Task: estimate the r2SCAN meta-GGA result for spinel CdAl2O4 (Fd-3m, no. 227).
Answer: electronic permittivity by r2SCAN 3.44

Q: What does r2SCAN+rVV10 give for BeAu2I4 (I41/a, no. 88)?
A: The density is 6.20 g/cm³, the energy above competing phases is 45 meV/atom and the cohesive energy is 2.73 eV/atom.